With r²SCAN, we obtain for AuGeTeO$_6$ (space group No. 15) a m$_e$* (DOS) of 3.7 m_e, an effective density of states at the conduction band edge at 300 K of 1.8e+20 cm⁻³, a separation between the lowest conduction band and the next one of the same spin of 0.00 eV, an effective mass of a hole (m*$_h$) of 1.9 m_e, a density of states effective mass of holes of 2.8 m_e and a N$_V$ (300 K) of 1.2e+20 cm⁻³.